DFT results

crystal, space group, functional, calculated bandgap [eV]
tetragonal AlAgGeO4, No. 82, DD-RSH-CAM, 5.9
monoclinic Nb2LuYO8, No. 8, r2SCAN+D3(BJ)-ATM, 3.8
trigonal W2InYO8, No. 164, HSE12s, 5.2
trigonal RuTa2, No. 164, HSE12, 0.0